DFT results

1. Ta2NbCrN4 (P3m1), +3.6% biaxial strain in the (0001) plane, other dimensions held: DFT (PBE) (remark: doubtful) ⟨dNN⟩ 1.980 Å, shortest center-to-vertex distance in the N coordination polyhedron 1.911 Å, longest N bond length in the first coordination shell 2.295 Å